Calculated properties

r2SCAN, of the electrons alone, at long wavelengths run on sulvanite-type TaCu3Te4 finished: birefringence = 0.000, real part of the refractive index = 2.977
r2SCAN, of the electrons alone, at long wavelengths run on KRbSe [P-62m] finished: birefringence = 0.021, real part of the refractive index = 1.867
HSE06, of the electrons alone, at long wavelengths run on HgCaO2 [R-3m] finished: birefringence = 0.258, real part of the refractive index = 1.898
r2SCAN, of the electrons alone, at long wavelengths run on K2O2 [Cmce] finished: birefringence = 0.087, real part of the refractive index = 1.569
HSE06, of the electrons alone, at long wavelengths run on β-SrCN2 [R-3m] finished: birefringence = 0.409, real part of the refractive index = 1.715
HSE06, of the electrons alone, at long wavelengths run on Li2Rb2GeO4 [P-1] finished: birefringence = 0.023, real part of the refractive index = 1.627
r2SCAN, of the electrons alone, at long wavelengths run on SrN3Cl [P2_1/m] finished: birefringence = 0.331, real part of the refractive index = 1.761
r2SCAN, of the electrons alone, at long wavelengths run on In2Te2BrCl [Pm] finished: birefringence = 0.384, real part of the refractive index = 2.363